Calculated properties

Crystal	Symmetry	Theory	Result
AlSi2Bi	P1	r2SCAN+rVV10	heat of formation 0.07 eV/atom
LiInTe₂	Pna2₁	r2SCAN+rVV10	modulus of rigidity (G) 11 GPa; modulus of elasticity in tension 30 GPa